Computed values

| crystal | symmetry | case | functional | remark | result |
|---|---|---|---|---|---|
| the gas-phase reaction Hf(OH)4 → Hf(OH)3 + OH | - | - | PBE0-D3(BJ) | not checked against measurements | bond dissociation enthalpy, ΔH_298 521.2 kJ/mol; reaction entropy ΔSr (298 K, 1 bar) 128 J/(mol K) |
| polar orthorhombic (Pca21) ZrO2 with Gd on 3.12% of the cation sites and F on 1.56% of the anion sites | - | stress-free, one quasi-random Zr31GdO63F cell, single domain, axis 1 the long one and 3 along the polarization as counted from fluorite | LDA | not checked against measurements | piezoelectric coefficient e33 -1.75 C/m2; piezoelectric coefficient e31 -1.18 C/m2; piezoelectric coefficient e32 -1.69 C/m2; piezoelectric coefficient e15 -0.18 C/m2; piezoelectric coefficient e24 0.77 C/m2 |
| wurtzite Al0.67Sc0.33N with As on 4.17% of the anion sites | - | stress-free, one quasi-random Al32Sc16N46As2 cell | PBEsol | - | longitudinal wave velocity along the c axis at constant electric displacement 8.60 km/s |
| CoSi2 | Fm-3m | (211) slab | RPBE//rev-vdW-DF2 | not checked against measurements | surface energy 1.70 J/m^2 |
| clean Ge(100)-p(2×2) with buckled dimers | - | O atom (in CO; bonded to C) of reacted Mo(CO)6 (split into C5MoO5 (on Ge) and CO (on Ge)), surface coverage 0.78 nm⁻² | HSE06 ΔSCF on r²SCAN+rVV10 geometries | not checked against measurements; other products may be lower; less sure, as electrons probably drifted into a level that the hole pulls down | core-level O 1s binding-energy shift (relative to O bonded to C in gaseous hexacarbonylmolybdenum) -1.29 eV |
| hydroxylated w-ZnO(0001) with 5.6 bridging OH nm⁻² | - | inhibitor layer of aniline (bound by aniline + OH* → C6H6N* + H2O), 1.44 nm² of surface per supercell | r²SCAN+rVV10 | this method missed its lab check on layers' densities and losses | reaction energy per added molecule from 0 to 0.7 per nm² -0.08 eV; reaction energy per added molecule from 0.7 to 1.4 per nm² -0.10 eV; reaction energy per added molecule from 1.4 to 2.1 per nm² -0.20 eV; reaction energy per added molecule from 2.1 to 2.8 per nm² -0.30 eV; reaction energy per added molecule from 2.8 to 3.5 per nm² 0.37 eV; reaction energy per added molecule from 3.5 to 4.2 per nm² 0.35 eV |
| amorphous WO3 with 4.1 OH per nm² (a model of tungsten's native oxide) versus amorphous SiO2 with 4.1 OH per nm² | - | initial uptake of (1,3-cyclohexadiene)(p-cymene)ruthenium with no inhibitor, precursor at 10 Pa | transition-state theory on HSE06-D3(BJ)//r²SCAN+rVV10 (no better than guessing on published processes) | r2SCAN+rVV10 missed its lab check on sticking probabilities; first steps on ideal surfaces, not a film's selectivity; one patch of a glass that a learned potential made; the limits are for a further step that takes 1 s or no time; the slab has a lower form; this approach missed its lab check on selectivity; uptake on SiO2 may be too low; uptake on oxidised W may be too low | lower bound on log10 of the oxidized W:SiO2 uptake-rate ratio at 150 °C -13.4; lower bound on log10 of the oxidized W:SiO2 uptake-rate ratio at 250 °C -10.5; lower bound on log10 of the oxidized W:SiO2 uptake-rate ratio at 350 °C -8.5; upper end of the estimated range of log10 of the oxidized W to SiO2 uptake rate ratio at 150 °C 0.2; upper end of the estimated range of log10 of the oxidized W to SiO2 uptake rate ratio at 250 °C 3.0; upper end of the estimated range of log10 of the oxidized W to SiO2 uptake rate ratio at 350 °C 5.0 |
| 6.25 cat.% La + 3.12 cat.% Ge co-doped tetragonal Hf0.5Zr0.5O2 (P42/nmc) with compensating O vacancies on 1.56% of O sites | - | fully relaxed Zr15Hf14La2GeO63 supercell, one special quasi-random structure | r²SCAN+rVV10 | - | mean Z* of La 4.25 e; mean Z* of Hf 5.27 e; mean Z* of Zr 5.36 e; mean Z* of Ge 3.82 e; mean Z* of O -2.64 e |
| single Cu adatom on a (1×1) Co bilayer on Cu(111) | - | - | RPBE | the same calculation in r2SCAN+rVV10 missed its lab check on metal adatoms; the added element's arrangement is assumed | Ead, free-atom reference (negative for exothermic adsorption) -2.555 eV |
| non-crystalline In-Ga oxide of metal composition In:Ga = 2:1 | - | O atom (bonded to 3 In and 1 Ga at 1.84 to 2.37 Å), melt-quench model no. 1, without defects | r2SCAN | such values missed their lab check; a learned potential made the glass | C_Q(¹⁷O) -3.46 MHz; EFG tensor asymmetry 0.76 |
| monoclinic HfO2 | P21/c | Sn on Hf's site next to a vacancy of O, on the O site with 3 Hf neighbours at a mean 2.08 Å, net spin 1 μB at charge +1 and 0 μB at charge 0 | DD-r²SCAN | one charge is never the lowest (negative U); such values missed their lab check | FWHM at 0 K of the luminescence from electron capture by a centre of charge +1 0.49 eV |
| clean Si(111)-2×2 with adatoms | - | reaction SiH3Cl(g) → SiH2Cl* + H* (dissociative adsorption; SiH2Cl goes to the Si rest atom and H to the Si adatom) at an adatom and the nearest rest atom (bare Si and bare Si), 1.54 nm² cell | transition-state theory on r²SCAN+rVV10 | this method missed its lab check on barriers | log10 of the rate constant (s⁻¹) for reaction from the adsorbed state at 800 °C 8.9; log10 of the rate constant (s⁻¹) for reaction from the adsorbed state at 1000 °C 9.2 |
| homogeneous gas-phase silylation step SiCl(CH3)3 + Si2H6 → CH3SiCl(CH3)SiH3 + SiH3CH3 | - | - | ωB97X-D3(BJ) | - | entropy of activation at 298 K and 1 bar (singlet pathway, from separated reactants) -187.7 J/(mol K); ΔZPVE from the separated reactants to the singlet TS 14.2 kJ/mol |
| gas-phase reaction Mn(Me-amd)2 → Mn(Me-amd) + Me-amd | - | Me-amd: N,N'-dimethylacetamidinato | ωB97M-V//PBE0-D3(BJ) | not checked against measurements | bond dissociation enthalpy, ΔH_298 386.0 kJ/mol; ΔG (298 K, 1 bar) 331 kJ/mol; ΔG (500 K, 1 bar) 291 kJ/mol; ΔG (700 K, 1 bar) 251 kJ/mol |
| CH3CH2C* → CH3CHC* + H* on Rh(111) | - | - | optB88-vdW//rev-vdW-DF2 | the same calculation in rev-vdW-DF2 missed its lab check | forward activation barrier from the adsorbed reactant 0.85 eV |
| tetragonal (P42/nmc) HfO2 with La on 6.25% of the cation sites and compensating vacancies on 1.56% of the O sites | - | clamped to the polar phase's (001) plane at -3% biaxial strain, in its own lowest orientation, one quasi-random Hf30La2O63 cell | r2SCAN | not checked against measurements; the tetragonal cell is distorted, and is tetragonal only on average | calculated E_gap (counting any defect levels) 4.65 eV |
| aqueous [Hf(C2H6O7P2)(H2O)6]²⁺ | - | square antiprismatic, singlet, ligand bound by 2 phosphoryl O, protonated at alcohol O and phosphoryl O ×2; ligand, in any protonation state: 1-hydroxyethane-1,1-diphosphonate | ωB97M-V/SMD//B3LYP-D4 with no outer waters | - | lowest Wiberg bond order from Hf to the ligand's phosphoryl O 0.58; highest Wiberg bond order from Hf to the ligand's phosphoryl O 0.62; min. Hf–O(aqua) Wiberg bond order (WBO) 0.36; Hf–H₂O Wiberg bond order (highest value) 0.41 |
| W (110), bare | - | reaction HfCp(NMe2)3 → Hf(C5H5)(NMe2)2* + NMe2* (HfCp(NMe2)3 = (cyclopentadienyl)tris(dimethylamido)hafnium) at a full inhibitor layer of benzenethiol (bound by PhSH → C6H5* + S* + ½ H2; 2.0 per nm²), 1.48 nm² of surface per supercell | r²SCAN+rVV10 | the inhibitors move aside, over an unknown barrier | dTS(Hf–N), reacting atoms 3.14 Å; dTS(N–W), reacting atoms 2.18 Å |
| polar orthorhombic (Pca21) HfO2 with W on 6.25% of the cation sites and compensating vacancies on 3.12% of the cation sites | - | stress-free, one quasi-random Hf29W2O64 cell, uniform polarization reversal with the polar and spacer layers swapping roles | r²SCAN+rVV10 | - | volume per cation site (TS) 35.02 Å3; calculated E_gap (at the transition state) 3.07 eV |
| the aqueous cleavage of the Si-C bond of SiF3-CH3 (a cluster model of a low-k organosilicate) by OH⁻ | - | no further explicit waters, etchant at 1 mol/L, associative path | r²SCAN-D4/SMD//B3LYP-D4 | this method missed its lab check; with so few waters the separated reactants lie too high, so the etchant seems too reactive | reactant-complex free energy at 25 °C, referenced to the free reactants 16.5 kJ/mol; Gibbs free energy of the first transition state (Si-O bond formation) relative to the separated reactants at 25 °C 22.2 kJ/mol; Gibbs free energy change for forming the intermediate adduct from the separated reactants at 25 °C -101.3 kJ/mol; Gibbs energy of the Si–C cleavage/H-transfer transition state (TS2) at 25 °C measured from the reactants at infinite separation 35.0 kJ/mol; relative Gibbs energy of the post-reaction complex (25 °C, separated reactants as zero) -166.2 kJ/mol |
| model SiOCH: methylated a-SiO2, 2.8 Si-CH3 nm⁻², 1.4 OH nm⁻² | - | reaction OH* + EtSH → SEt* + H2O (EtSH = ethanethiol), 1.45 nm² of surface per supercell | rev-vdW-DF2//r²SCAN+rVV10 | r2SCAN+rVV10 missed its lab check on barriers; one patch of a glass that a learned potential made; the slab may have a lower form | activation energy from the adsorbed state 1.60 eV; ΔE‡ relative to the separated reactants 0.99 eV |
| elementary step cyclo[CH(SiCl3)CHCHCHCH]* → c-C5H5* + SiCl3* on the nickel-terminated δ-Ni2Si(100) surface (cell with b < a < c) | - | - | RPBE//rev-vdW-DF2 | - | forward activation barrier from the adsorbed reactant 1.67 eV; saddle-point energy with respect to the gaseous reactant 0.85 eV |
| NiSi | Pnma | Co on Si's site | RPBE on r²SCAN geometries | not checked against measurements | Co impurity formation energy, referenced to bulk Co and bulk Si 1.61 eV |
| the reaction CH3N* → CH3* + N* on Si-terminated TiSi(210) (axes b < c < a) | - | - | RPBE//rev-vdW-DF2 | - | forward activation barrier from the adsorbed reactant 1.75 eV |
| gas-phase reaction SbF3 → SbF2 + F | - | - | PBE0-D3(BJ) | - | bond dissociation enthalpy, ΔH_298 472.6 kJ/mol; reaction entropy ΔSr (298 K, 1 bar) 143 J/(mol K) |
| interstitial H near the interface of amorphous Al2O3 on amorphous InGa3Zn2O8 | - | 0.6 Å into the amorphous InGa3Zn2O8 from interface 1, bonded to 1 O at charge +1, bonded to 1 Zn at charge -1 | TASK | one site in one model; the glass itself may hold the carrier; the same calculation in HSE06 missed its lab check | Et − Ev (+1/-1), a-InGa3Zn2O8 2.55 eV |
| the gas-phase reaction GaH2Br → GaHBr + H | - | - | CCSD(T)//PBE0-D3(BJ) | not checked against measurements | bond dissociation enthalpy, ΔH_298 330.7 kJ/mol |
| gas-phase formation of RuOClF3 and HF from RuOF4 and HCl by protonolysis | - | - | transition-state theory with Eckart tunneling on PBE0-D3(BJ)//ωB97X-D3(BJ) | the same calculation in ωB97M-V missed its lab check on rates; part of the path wasn't followed, so the barrier may be higher | log10 of the high-pressure-limit rate constant (cm³ molecule⁻¹ s⁻¹) at 100 °C -18.4; log10 of the high-pressure-limit rate constant (cm³ molecule⁻¹ s⁻¹) at 200 °C -17.3; log10 of the high-pressure-limit rate constant (cm³ molecule⁻¹ s⁻¹) at 300 °C -16.5; log10 of the high-pressure-limit rate constant (cm³ molecule⁻¹ s⁻¹) at 400 °C -15.9 |
| MoCl4 adsorbed on Mo(110) already carrying 3.6 C2H5 adsorbates per square nanometre | - | slab area 1.12 × 10⁻¹⁴ cm² per cell | optB88-vdW//rev-vdW-DF2 | the same calculation in rev-vdW-DF2 missed its lab check on clean surfaces; it may split as it lands; an adsorbed state may be short-lived | change in E_ads with respect to the pristine surface (positive = less strongly bound) 1.00 eV |
| reaction Hacac* → acac* + H* on Al/Rh-terminated RhAl(110) | - | Hacac: acetylacetone (enol), acac: acetylacetonate | r²SCAN+rVV10//rev-vdW-DF2 | not checked against measurements | reaction energy E_rxn, non-interacting separate adsorbates -0.67 eV |
| amorphous oxide with a metal composition of In:Ga:Zn = 1:4:1 | - | Ga atom (bonded to 5 O at 1.84 to 2.03 Å), melt-quench model no. 1, without defects | HSE06 on r²SCAN geometries | such values missed their lab check; a learned potential made the glass | C_Q (e²qQ/h) of ⁷¹Ga -21.3 MHz |
| gaseous SiF3(OSiMe3) | - | name: trifluoro(trimethylsiloxy)silane | PBE0-D3(BJ)//ωB97X-D3(BJ) | not checked against measurements | vertical ionisation energy (VIE) 10.58 eV; first adiabatic ionization energy 9.62 eV |